Relaxed structures from a DFT study of randomly placed Rh atoms on Co sites in CoSi2 (Fm-3m); 12.1 per 100 lattice sites, or 36% of the Co sites

They can include metastable forms, forms that only their symmetry keeps from distorting, and reference structures, such as a clean host or a free molecule. Many lattices were held, and may come from another functional. Learned potentials proposed many of the starting structures, and made any amorphous part.

A periodic cell (44 Co, 25 Rh and 138 Si atoms), relaxed in PBEsol with the lattice free:
207
Lattice="5.5211 -8.131 8.0733 -10.9856 -8.0902 -2.6892 8.2353 -8.1022 -10.7024" pbc="T T T"
Si -1.224 -15.195 -12.077
Rh -2.436 -13.565 -10.806
Co 2.653 -13.488 -10.699
Co 5.41 -10.77 -10.683
Co 0.099 -16.325 -10.641
Si 4.048 -12.144 -9.456
Si -1.305 -17.62 -9.351
Si 4.004 -14.871 -9.416
Si 1.31 -12.166 -9.387
Si 6.902 -9.525 -9.399
Si 4.083 -9.354 -9.447
Si 1.44 -17.618 -9.333
Si -1.198 -14.991 -9.281
Si -3.811 -14.928 -9.329
Si 1.394 -14.883 -9.347
Si -1.202 -12.127 -9.314
Rh -5.399 -13.571 -8.156
Rh 5.495 -13.478 -8.067
Rh 5.533 -7.891 -8.096
Co 0.067 -18.949 -7.994
Co -2.625 -16.289 -7.986
Co 2.758 -16.223 -8.039
Co 0.045 -13.542 -7.99
Rh -2.677 -10.773 -7.966
Co 8.244 -10.798 -8.04
Rh 2.713 -10.726 -8.014
Si -6.72 -12.008 -6.808
Si 4.183 -20.128 -6.674
Si -1.257 -17.582 -6.7
Si 1.438 -17.571 -6.712
Si 4.141 -17.526 -6.713
Si -4.051 -15.003 -6.682
Si -1.253 -14.955 -6.692
Si 4.115 -14.954 -6.688
Si 1.367 -14.936 -6.726
Si 1.236 -12.086 -6.663
Si 9.618 -12.053 -6.662
Si 6.87 -12.032 -6.679
Si 6.959 -9.444 -6.669
Si 1.243 -9.344 -6.661
Si 3.911 -6.699 -6.724
Si 1.435 -20.196 -6.638
Si 6.773 -14.886 -6.582
Si -4.101 -12.161 -6.609
Si -1.265 -12.196 -6.636
Si 4.205 -12.026 -6.635
Si -4.15 -9.379 -6.633
Si 4.206 -9.378 -6.645
Si -1.365 -9.293 -6.606
Co 2.817 -18.836 -5.379
Co 0.091 -16.285 -5.36
Rh 2.733 -13.456 -5.356
Co -5.457 -10.798 -5.353
Co 2.741 -8.12 -5.414
Co 5.459 -16.228 -5.315
Rh 8.226 -13.461 -5.265
Co -0.07 -10.694 -5.328
Co 5.539 -10.703 -5.345
Co -2.849 -8.054 -5.31
Rh -2.691 -13.617 -5.239
Si 1.759 -23.151 -4.082
Si 1.395 -9.422 -4.066
Si 4.211 -6.922 -4.072
Si 1.561 -6.788 -4.068
Si 1.654 -3.975 -4.126
Si 1.594 -20.21 -4.022
Si 4.204 -20.021 -4.024
Si -1.067 -17.665 -4.001
Si 1.504 -17.559 -4.027
Si 4.149 -17.518 -3.975
Si 6.82 -17.533 -3.975
Si -1.325 -15.12 -3.993
Si 1.408 -14.974 -4.015
Si 4.146 -14.879 -3.973
Si -4.133 -12.101 -3.956
Si 6.733 -12.099 -3.965
Si -1.413 -11.957 -3.987
Si 1.328 -11.988 -4.03
Si 4.166 -12.047 -3.993
Si -9.452 -9.584 -4.049
Si -6.839 -9.484 -4.018
Si -4.159 -9.433 -3.994
Si -1.5 -9.411 -4.027
Si 4.114 -9.437 -4.035
Si 6.894 -9.447 -4.008
Si -4.267 -6.736 -4
Si -1.686 -6.688 -3.972
Si 6.884 -20.198 -3.902
Si 9.467 -17.614 -3.897
Si 12.583 -15.088 -3.899
Si -4.137 -15.013 -3.924
Si 6.753 -14.898 -3.935
Si 9.528 -14.937 -3.89
Si 9.773 -12.17 -3.943
Si -6.681 -12.13 -3.915
Co 0.249 -18.98 -2.691
Co 2.788 -16.202 -2.664
Rh -0.073 -13.516 -2.725
Co 5.427 -13.477 -2.668
Co -8.121 -10.861 -2.652
Co -2.814 -10.753 -2.656
Co 2.736 -10.726 -2.73
Co 5.502 -8.165 -2.66
Co -5.546 -8.127 -2.682
Rh -0.05 -7.93 -2.703
Co -3.001 -5.353 -2.655
Rh 2.974 -5.377 -2.715
Co 5.514 -18.846 -2.601
Co 8.116 -16.192 -2.618
Co -5.369 -13.559 -2.632
Rh -2.704 -16.559 -2.529
Rh 11.139 -13.691 -2.5
Rh 8.271 -10.831 -2.511
Si 1.561 -20.285 -1.398
Si 1.389 -14.931 -1.36
Si 4.139 -14.862 -1.351
Si -6.707 -12.139 -1.36
Si 1.407 -12.068 -1.428
Si 4.057 -12.1 -1.42
Si -1.536 -9.374 -1.358
Si 1.456 -9.373 -1.362
Si -0.934 -17.602 -1.348
Si 1.503 -17.522 -1.327
Si 4.195 -17.456 -1.32
Si 6.774 -17.46 -1.285
Si -4.122 -14.895 -1.258
Si 6.776 -14.803 -1.304
Si 9.364 -14.85 -1.301
Si -4.079 -12.173 -1.302
Si 6.688 -12.202 -1.258
Si -1.524 -12.144 -1.334
Si -9.468 -9.581 -1.296
Si -6.801 -9.514 -1.311
Si 6.634 -9.549 -1.297
Si -4.178 -9.431 -1.339
Si 4.061 -9.449 -1.344
Si -6.829 -6.847 -1.273
Si -4.253 -6.75 -1.337
Si 4.256 -6.817 -1.259
Si 1.488 -6.717 -1.295
Si -1.597 -6.649 -1.346
Si -1.619 -4.086 -1.31
Si -4.256 -3.995 -1.314
Si -1.362 -14.922 -1.224
Si 9.729 -12.214 -1.208
Si 1.547 -4.083 -1.246
Co -0.042 -5.346 -0.178
Co 0.099 -16.186 0.044
Co -2.729 -13.573 0.021
Rh 2.7 -13.489 0.045
Co 8.151 -13.435 0.031
Co 5.288 -10.851 0.038
Co -5.42 -10.827 0.02
Rh -0.045 -10.744 -0.022
Co 2.792 -8.067 0.013
Co -2.86 -8.046 -0.039
Co 0.177 -0.268 -0.031
Co 5.463 -16.102 0.086
Si 9.724 -12.182 1.241
Si -1.391 -6.717 1.157
Si 1.325 -6.701 1.191
Si -4.015 -14.973 1.319
Si -4.026 -12.121 1.306
Si 6.751 -12.139 1.293
Si -4.123 -9.447 1.337
Si -1.564 -9.391 1.303
Si 1.464 -9.416 1.333
Si 4.217 -6.809 1.329
Si -1.321 -3.988 1.256
Si 1.298 -4.032 1.266
Si -1.211 -17.536 1.393
Si -1.349 -14.888 1.367
Si 6.87 -14.849 1.38
Si -1.43 -12.21 1.392
Si -6.786 -12.103 1.359
Si 6.526 -9.52 1.358
Si 4.003 -9.446 1.39
Si 1.303 -14.872 1.47
Si 4.082 -14.881 1.458
Si 1.274 -12.136 1.477
Si 4.034 -12.082 1.466
Rh 8.318 -10.628 2.449
Rh -0.053 -8.064 2.638
Rh 2.738 -5.38 2.647
Co -2.673 -16.325 2.651
Rh -5.389 -13.562 2.737
Co -0.079 -13.516 2.733
Co -2.734 -10.776 2.67
Co 2.639 -10.782 2.741
Co 5.458 -8.152 2.74
Rh 5.489 -13.459 2.945
Si -4.018 -15.101 4.025
Si -1.346 -14.962 4.009
Si -1.385 -12.106 4.015
Si 4.125 -9.538 3.99
Si 6.855 -9.441 4.042
Si 4.153 -6.807 4.015
Si 3.787 -12.162 4.079
Si 1.227 -12.143 4.066
Si -1.441 -9.488 4.084
Si 1.277 -9.525 4.07
Si 1.397 -6.783 4.078
Rh 5.536 -11.095 5.332
Rh -2.768 -13.555 5.441
Co -0.077 -10.796 5.415
Rh 2.778 -8.199 5.473
Si 4.21 -9.618 6.803

A periodic cell (44 Co, 25 Rh and 138 Si atoms), relaxed in PBEsol with the lattice free:
207
Lattice="8.0316 8.3514 -5.3381 -10.7087 8.3248 -2.7111 0.0454 8.3238 13.3699" pbc="T T T"
Si -1.399 15.226 -6.747
Si -3.999 15.255 -6.74
Rh 0.04 11.118 -5.449
Co -2.687 13.883 -5.394
Si 4.048 6.94 -4.063
Si 6.65 9.561 -4.056
Si -3.951 9.936 -4.08
Si 4.015 12.466 -4.081
Si -4.062 15.171 -4.086
Si 3.985 9.641 -4.017
Si 1.434 9.729 -4.016
Si -1.4 9.755 -4.024
Si -6.654 9.947 -4.047
Si -6.666 12.479 -3.958
Si -3.983 12.56 -4.017
Si -1.344 12.562 -4.025
Si 1.429 12.561 -4.027
Si -1.31 15.134 -4.041
Si 1.443 15.183 -3.982
Rh -5.28 8.389 -2.797
Co 5.333 8.271 -2.703
Co -2.624 11.205 -2.709
Co 2.728 11.17 -2.718
Co -5.363 13.831 -2.654
Co 0.064 13.854 -2.714
Rh 2.599 5.544 -2.62
Rh -0.01 8.332 -2.633
Co -8.032 11.112 -2.649
Rh -2.704 16.569 -2.64
Si 4.008 9.719 -1.46
Si -6.601 6.847 -1.411
Si -9.385 9.649 -1.429
Si 6.604 9.603 -1.351
Si -6.646 9.831 -1.359
Si -3.939 9.855 -1.365
Si 1.366 9.903 -1.369
Si -3.972 12.5 -1.354
Si -1.29 12.535 -1.376
Si 1.394 12.549 -1.374
Si 4.003 12.593 -1.416
Si 1.361 15.251 -1.387
Si -3.995 4.132 -1.316
Si -1.486 4.111 -1.272
Si -3.957 6.949 -1.329
Si -1.447 6.905 -1.312
Si 4.139 6.887 -1.334
Si -1.341 9.891 -1.323
Si -6.677 12.463 -1.341
Si -4.039 15.104 -1.289
Si -1.252 15.139 -1.316
Si 1.29 4.146 -1.152
Si 1.16 6.794 -1.192
Si -4.007 18.027 -1.234
Si -1.351 17.996 -1.213
Rh -7.946 8.26 -0.055
Rh 2.656 8.277 -0.052
Co -2.664 8.445 -0.08
Co 2.728 13.967 -0.077
Co -2.764 2.631 -0.016
Co -5.249 5.567 -0.035
Co -5.303 11.132 -0.039
Co 0.057 11.223 -0.036
Co -2.623 13.842 -0.004
Co -5.296 16.509 0.005
Co -0.01 16.551 -0.005
Co -2.697 19.467 0.038
Rh 5.248 11.137 0.132
Rh -0.246 5.495 0.351
Si -3.978 7.013 1.237
Si -9.385 9.601 1.302
Si -6.529 9.691 1.299
Si -4 9.724 1.291
Si -1.316 9.87 1.255
Si 1.311 9.855 1.289
Si -9.451 12.139 1.26
Si -6.611 12.413 1.295
Si -3.935 12.448 1.256
Si -1.304 12.512 1.312
Si 1.372 12.607 1.252
Si 4.095 12.855 1.31
Si -1.309 15.233 1.33
Si 1.37 15.232 1.315
Si -6.7 15.336 1.348
Si -3.87 15.283 1.295
Si 4.045 15.355 1.307
Si 1.331 17.808 1.343
Si -3.935 17.92 1.27
Si -1.334 17.984 1.285
Si -1.345 20.88 1.308
Si -1.406 3.727 1.372
Si 1.28 3.915 1.421
Si 4.056 6.834 1.392
Si 1.232 7.095 1.448
Si -1.342 7.35 1.358
Si 4.128 9.446 1.394
Si 6.747 12.578 1.418
Rh -2.422 5.569 2.53
Co -5.289 8.262 2.61
Co -2.679 11.083 2.603
Rh 2.949 11.167 2.552
Co 0.041 13.879 2.636
Co -2.613 16.684 2.646
Co -0.061 2.498 2.684
Co 0.016 8.607 2.677
Rh -7.98 11.006 2.73
Rh -5.296 13.919 2.68
Co 5.455 14.044 2.659
Co 2.692 16.575 2.685
Rh 0.071 19.425 2.671
Co -2.6 22.269 2.667
Rh 2.468 5.534 2.83
Si -1.342 12.509 3.845
Si -3.975 9.642 3.906
Si -1.28 15.292 3.926
Si -1.316 3.935 3.966
Si -3.964 6.961 3.974
Si -1.293 7.196 3.975
Si 1.309 7.288 4.012
Si -6.673 9.435 3.995
Si 4.105 9.568 4.009
Si -1.418 9.783 3.989
Si 1.467 9.813 3.978
Si -3.972 12.35 3.951
Si -6.72 12.563 4.042
Si 1.443 12.625 3.957
Si 6.796 12.693 3.981
Si 4.094 12.771 3.997
Si 1.341 15.243 4.001
Si -6.76 15.329 4.007
Si 4.059 15.32 4.024
Si -3.944 15.441 3.971
Si 1.334 17.832 4.012
Si -1.329 17.98 4.046
Si -3.9 18.097 3.979
Si -6.724 18.157 3.956
Si -3.907 20.902 4
Si -1.329 20.904 4.032
Si -9.371 12.472 4.076
Si 6.721 15.3 4.097
Rh 0.099 5.534 5.134
Rh 5.424 11.167 5.233
Co -2.684 8.365 5.319
Rh 0.035 11.194 5.326
Co -8.04 13.885 5.311
Rh -2.697 13.875 5.321
Co 2.714 13.97 5.342
Co -0.028 16.577 5.348
Co -2.606 19.451 5.312
Co 0.037 22.273 5.32
Co 2.708 8.408 5.365
Rh -5.419 10.994 5.352
Co 5.374 16.648 5.368
Rh -5.394 16.758 5.436
Rh 2.61 19.39 5.367
Si -1.352 6.977 6.597
Si -6.64 15.094 6.644
Si -1.369 17.97 6.634
Si -6.644 18.4 6.64
Si -3.946 20.872 6.621
Si -1.332 20.911 6.601
Si 1.438 6.947 6.653
Si -3.997 9.623 6.749
Si -1.436 9.769 6.669
Si 1.472 9.819 6.683
Si -6.68 12.594 6.661
Si 1.407 12.649 6.684
Si 4.052 12.636 6.674
Si -9.327 15.205 6.662
Si 1.337 15.244 6.671
Si -1.337 15.338 6.732
Si 4.066 15.279 6.688
Si 6.74 15.294 6.68
Si 1.353 17.805 6.683
Si 4.04 17.922 6.724
Si -3.921 18.191 6.736
Si 1.393 21.02 6.682
Si -4.025 12.433 6.756
Si -1.386 12.469 6.794
Si -3.994 15.304 6.785
Rh -7.842 16.74 7.91
Rh 0.045 8.369 8.004
Co 2.739 11.281 7.955
Co -5.305 13.85 8.013
Co -0.054 13.9 7.992
Co 5.444 13.917 7.991
Co 2.7 16.581 8.036
Co -5.272 19.598 7.991
Co -2.737 11.075 8.061
Co -2.695 16.691 8.078
Si 1.317 12.533 9.235
Si 1.328 15.245 9.243
Si -3.996 9.604 9.331
Si 1.461 9.874 9.265
Si -1.38 12.519 9.317
Si -6.667 12.608 9.349
Si 4.123 12.584 9.3
Si -3.914 15.14 9.314
Si -6.641 15.175 9.328
Si -1.368 15.225 9.342
Si -9.314 15.262 9.324
Si -1.435 9.719 9.381
Si -3.985 12.502 9.358
Co -10.642 16.606 10.62
Rh 0.015 11.121 10.727
Co -2.648 13.834 10.721
Si -1.349 9.607 12.061
Si 1.412 9.696 12.113

A periodic cell (44 Co, 25 Rh and 138 Si atoms), relaxed in PBEsol with the lattice free:
207
Lattice="10.8058 -2.7611 8.0582 2.6954 13.7374 -0.0152 -5.4085 2.7361 13.4297" pbc="T T T"
Si 1.355 4.128 1.321
Si 1.377 1.444 1.408
Si 1.332 6.786 1.378
Si 1.375 9.564 1.424
Si 4.033 12.393 1.465
Co 2.735 5.446 2.638
Co 2.689 0.029 2.726
Co 0.007 2.842 2.709
Co 2.74 10.955 2.753
Si 4.031 4.041 3.944
Si 1.382 6.801 3.94
Si 4.058 6.853 3.893
Si 6.674 6.944 3.948
Si 4.071 1.365 4.021
Si -1.335 1.481 3.977
Si 1.413 1.468 3.994
Si 1.483 4.061 3.977
Si 1.317 9.64 4.004
Si 4.158 9.668 4.01
Si 6.747 9.672 3.961
Si 1.373 12.254 4.039
Si 4.123 12.321 4.027
Si 6.781 12.404 4.015
Co 5.424 0.043 5.364
Co 2.78 2.733 5.376
Co 8.051 2.758 5.407
Rh 0.003 5.362 5.367
Rh 5.393 5.46 5.369
Rh 2.735 8.241 5.364
Rh 8.123 8.221 5.364
Co -0.008 10.992 5.353
Co 5.498 11.008 5.357
Rh 2.692 13.81 5.388
Si 6.788 -1.16 6.73
Si -1.597 1.335 6.709
Si 1.569 1.346 6.726
Si 4.129 1.391 6.713
Si 6.729 1.434 6.719
Si -1.561 4.098 6.707
Si 1.523 4.094 6.732
Si 9.45 4.095 6.737
Si 4.198 9.631 6.711
Si 6.717 9.621 6.742
Si 1.306 9.675 6.672
Si 1.218 12.378 6.71
Si 4.234 12.393 6.696
Si 6.814 12.402 6.651
Si 9.361 -1.2 6.816
Si 9.408 1.488 6.763
Si 4.051 4.05 6.792
Si 6.785 4.065 6.796
Si -1.398 6.746 6.782
Si 9.501 6.73 6.755
Si 1.417 6.771 6.765
Si 6.771 6.836 6.823
Si 4.078 6.858 6.84
Si 9.582 9.442 6.795
Rh -0.07 2.699 7.957
Co 2.864 -0.015 8.075
Co 8.086 0.187 8.11
Co 5.41 2.745 8.103
Co 10.816 2.756 8.066
Co 8.115 5.449 8.066
Co 2.743 5.481 8.093
Co 10.862 8.034 8.067
Rh -0.013 8.213 8.082
Co 5.431 8.23 8.077
Rh 2.747 11.049 8.054
Rh 8.247 10.997 8.087
Rh 13.358 10.991 8.12
Co -0.12 13.687 8.058
Si 1.437 1.31 9.301
Si 6.835 -1.179 9.391
Si 9.459 -1.098 9.409
Si -1.506 1.34 9.389
Si 4.135 1.353 9.394
Si 6.78 1.502 9.426
Si 9.476 1.49 9.422
Si -1.422 4.147 9.439
Si 9.483 4.131 9.389
Si 1.286 4.222 9.369
Si 4.127 4.194 9.366
Si 6.748 4.163 9.393
Si 9.476 6.741 9.395
Si 6.769 6.831 9.375
Si 4.058 6.888 9.399
Si 9.495 9.337 9.366
Si 12.2 9.305 9.38
Si 4.101 9.532 9.426
Si 6.779 9.509 9.414
Si -1.435 9.638 9.44
Si -1.406 12.315 9.398
Si 1.182 12.345 9.386
Si 4.251 12.357 9.386
Si -1.426 6.793 9.458
Si 1.393 6.783 9.455
Si 1.37 9.626 9.478
Si 6.783 12.368 9.459
Rh 10.895 10.928 10.562
Co -2.774 2.751 10.71
Rh 2.674 2.798 10.72
Co 8.103 2.851 10.725
Co 10.857 5.45 10.747
Co -0.062 5.485 10.744
Co 5.398 5.548 10.702
Co 8.133 8.13 10.691
Co 2.684 8.215 10.722
Co -0.053 10.936 10.722
Co 5.47 10.901 10.696
Rh 2.719 13.71 10.711
Co -2.699 8.214 10.758
Rh 5.499 -0.002 11.038
Si 9.347 1.37 11.987
Si -1.368 1.516 12.046
Si 9.505 4.111 12
Si 6.711 4.228 12.003
Si 1.304 6.867 12.041
Si 4.01 6.864 12.039
Si 6.719 6.888 12.018
Si 9.538 6.863 12.012
Si 9.437 9.435 12.047
Si -1.306 9.505 12.021
Si 1.276 9.515 12.027
Si 4.104 9.528 11.995
Si 6.745 9.461 12.013
Si 1.253 12.274 12.011
Si 4.177 12.287 12.024
Si -1.369 12.367 11.958
Si -1.43 15.136 11.977
Si 6.719 1.755 12.099
Si -4.01 4.104 12.112
Si -1.394 4.121 12.082
Si 1.244 4.187 12.112
Si 4.055 4.284 12.084
Si -1.388 6.824 12.093
Si 9.381 11.972 12.089
Si 6.769 12.085 12.101
Si 1.321 1.41 12.175
Si 4.107 1.607 12.176
Si -4.007 6.912 12.151
Rh 7.735 -0.025 13.308
Co -0.038 2.767 13.424
Co -2.724 5.463 13.438
Co 2.62 5.529 13.363
Rh 8.166 5.506 13.442
Co -0.039 8.181 13.394
Co 5.383 8.188 13.362
Co 8.068 10.702 13.39
Rh -2.673 10.941 13.406
Rh 2.704 10.954 13.389
Rh -0.012 13.797 13.407
Co 5.377 3.006 13.451
Rh 5.59 13.72 13.483
Si 4.003 6.861 14.613
Si 1.289 4.153 14.724
Si 3.886 4.208 14.731
Si -1.366 6.815 14.736
Si 1.237 6.779 14.694
Si 4.133 9.543 14.738
Si 1.219 9.588 14.724
Si 6.731 12.009 14.718
Si 9.334 12.078 14.734
Si 1.291 1.437 14.791
Si 6.651 1.6 14.76
Si 4.019 1.693 14.757
Si -1.391 4.102 14.767
Si 6.78 4.109 14.834
Si 6.737 6.954 14.759
Si 9.46 6.985 14.809
Si -1.309 9.514 14.788
Si 6.707 9.479 14.777
Si 9.416 9.504 14.791
Si 4.062 12.348 14.837
Si 1.355 12.38 14.833
Si 1.377 15.195 14.828
Si -1.356 12.368 14.851
Rh 5.275 -0.022 15.9
Co 8.056 2.705 16.15
Co 2.598 2.828 16.083
Co -0.044 5.442 16.073
Rh 5.354 5.529 16.134
Rh 2.641 8.188 16.089
Co 5.38 10.885 16.103
Co -0.016 11.006 16.072
Co 2.721 13.765 16.096
Co 8.064 8.221 16.152
Si 4.062 12.345 17.344
Si 6.752 1.314 17.42
Si 1.303 1.448 17.418
Si 3.943 1.457 17.355
Si 1.302 6.7 17.438
Si 6.717 12.217 17.413
Si 9.396 12.322 17.436
Si 1.296 4.141 17.457
Si 3.877 4.145 17.466
Si 6.837 4.138 17.465
Si 6.803 6.88 17.528
Si 4.144 9.527 17.462
Si 6.723 9.552 17.458
Si 3.991 6.858 17.597
Co 8.074 10.954 18.743
Rh 5.378 2.762 18.792
Co 5.407 8.164 18.82
Rh 5.409 13.734 18.83
Si 6.741 9.561 20.047
Si 6.708 6.763 20.1
Si 6.736 12.144 20.143
